Formula, Space group, Case, Theory, ΔE_sub [eV]
zinc-blende CdSe, F-43m, "Cl substituting for Se, 1 in 16", DFT-r2SCAN, 0.4